Computed values

## Sr2ZrTiO6 (space group No. 123)
GW (G₀W₀@r2SCAN) results
calculated min. direct gap: 3.997 eV

## NbCo4Ti5 (space group No. 123), at the lattice parameters of NbCo4Al5
DFT-PBEsol results
electronic DOS in a window of about ±0.2 eV centered on the Fermi energy: 1.078 states/eV per atom
electron spin polarization in an energy window around E_F: 1.85 %
maximum spin magnetic moment on a single atom: 0.482 Bohr magnetons